When an adlayer of Me-amd on Al/Sc-terminated Al3Sc(111) (2.03 nm² cell, Me-amd: N,N'-dimethylacetamidinate) is calculated with rev-vdW-DF2 (remark: not checked against measurements), the mean formation energy per adsorbate (0.5 per nm², against CH4(g), NH3(g) and H2(g)) is 2.71 eV, the mean formation energy per adsorbate (1.0 per nm², against CH4(g), NH3(g) and H2(g)) is 2.71 eV, the mean formation energy per adsorbate (1.5 per nm², against CH4(g), NH3(g) and H2(g)) is 2.69 eV, the mean formation energy per adsorbate (2.0 per nm², against CH4(g), NH3(g) and H2(g)) is 2.73 eV, the mean formation energy per adsorbate (2.5 per nm², against CH4(g), NH3(g) and H2(g)) is 2.86 eV and the mean formation energy per adsorbate (3.0 per nm², against CH4(g), NH3(g) and H2(g)) is 2.93 eV.
We ran PBE0-D3(BJ)//ωB97X-D3(BJ) on the electron-impact fragmentation of FeBr2(CO)4 gas into the cation FeBr(CO)4⁺ and the atomic anion Br⁻ (remark: not checked against measurements; a ground state's spin is unsure) and found that its thermochemical threshold energy at 0 K is 6.93 eV.
When the reaction H2(g) + Cl* → H* + HCl(g) (exchange with a surface group; the two bonds swap partners) at a surface Ge atom on Ge(110) surface with Cl termination (in-plane supercell area 1.36 nm²) is calculated with ωB97M-V//r2SCAN+rVV10 (remark: not checked against measurements; includes the strain of a crowded layer), the adsorption energy before reaction (negative if bound) is -0.06 eV, the reaction energy (from the separated reactants to the separated products) is 0.11 eV, the reaction energy (from the separated reactants to the adsorbed products, before desorption) is -0.09 eV and the desorption energy of the gaseous product is 0.19 eV.
When gaseous InMe(iPr) (name: isopropyl(methyl)indium) is calculated with ωB97X-D3(BJ), the Hirshfeld charge on the In atom is 0.34 e, the Hirshfeld charge on the methyl ligand is -0.20 e, the Hirshfeld charge on the isopropyl ligand is -0.14 e, the Hirshfeld spin population on the In atom is 0.68, the Hirshfeld spin population on the methyl ligand is 0.13 and the Hirshfeld spin population on the isopropyl ligand is 0.19.
We ran r2SCAN-D4//ωB97X-D3(BJ) on the gas-phase silylation Cu(iPr-amd) + Si2H6 → Cu(SiH3) + SiH3N(C(CH3)(NCH(CH3)2))(CH(CH3)2) (iPr-amd: N,N'-diisopropylacetamidinate) (remark: not checked against measurements; the saddle lies below the separated products) and found that its activation enthalpy at 298 K (from separated reactants, singlet path) is -78.3 kJ/mol.
When an O atom (bonded to 2 Ga and 1 Zn; 2.83 Å from the defect) at interstitial H (charge -1; as H on metal; nearest metals In at 1.8 Å, Ga at 2.8 Å, In at 3.1 Å, In at 3.1 Å and Zn at 3.2 Å) in low-density a-InGaZnO4 (ρ = 4.75 g/cm³) is calculated with LAK on r2SCAN geometries (remark: such values missed their lab check; a learned potential made the glass; usually not the lowest form at this charge), the quadrupole coupling C_Q of ¹⁷O is 5.08 MHz.
When the gas-phase dissociative ionization e⁻ + Ru(cod)(CO)2 → Ru(cod)(CO) + CO⁺ + 2 e⁻ (cod: 1,5-cyclooctadiene) is calculated with ωB97M-V//ωB97X-D3(BJ) (remark: not checked against measurements), the thermochemical threshold energy at 0 K is 15.90 eV.
We ran r2SCAN+rVV10 on a Hf atom (bonded to 10 C and 2 Cl, and to O of the surface) of intact adsorbed HfCp2Cl2 on amorphous Al2O3 surface with OH at an areal density of 7.2 nm⁻² (surface concentration Γ = 0.90 nm⁻²) (remark: one small patch, and a learned potential made the glass; the surface is metastable, as it has a lower form) and found that its shortest bond length Hf-C is 2.49 Å, its longest bond length Hf-C is 2.54 Å, its shortest bond length Hf-Cl is 2.59 Å, its longest bond length Hf-Cl is 2.68 Å, its bond length Hf-O (to the surface) is 2.14 Å and its height above the adsorbate-free surface's top heavy atom is 1.3 Å.
When a Ga atom (bonded to 4 O; 3.37 Å from the defect) at an O vacancy holding one H (charge -1; as H on metal; the missing O was bonded to 1 In, 2 Ga and 1 Zn; nearest metals Zn at 1.5 Å, Ga at 1.8 Å, Ga at 2.1 Å, Zn at 2.6 Å and In at 3.6 Å) in amorphous In-Ga-Zn oxide (In:Ga:Zn = 2:3:1) is calculated with r²SCAN (remark: such values missed their lab check; a learned potential made the glass; metals trap two of the electrons, and in HSE06 such forms are almost never as stable as charge +1), the quadrupole coupling C_Q of ⁷¹Ga is -14.4 MHz and the field-gradient asymmetry η is 0.82.
We ran r²SCAN on a Si vacancy with added 3 H near the interface of HfO2/SiO2 on Si0.75Ge0.25(001) strained to Si (3.1 Å below interface 1 on the Si0.75Ge0.25 side, top SiO2/Si0.75Ge0.25(001) interface) (remark: one site in one model; shallow levels aren't counted) and found that its stable charge with the Fermi level at the VBM of Si0.75Ge0.25 is 0.00 e and its stable charge with the Fermi level at the CBM of Si0.75Ge0.25 is -1 e.
We ran rev-vdW-DF2 on the HI* + O* → OH* + I* step on the Al-terminated (110) facet of Al3Ti (remark: not checked against measurements) and found that its reaction energy (each species adsorbed separately) is -0.71 eV.
We ran PBEsol on r2SCAN geometries on the Ru_Mo defect in tetragonal MoSi2 (moly disilicide) in I4/mmm, #139 (element-rich limits at μi = μi(pure element) or where a vacancy formation energy reaches zero, other compounds neglected) (remark: not checked against measurements; may not be converged with the cell's size) and found that its solution energy (Mo-rich, Ru from bulk Ru) is 0.55 eV and its solution energy (Si-rich, Ru from bulk Ru) is -1.25 eV.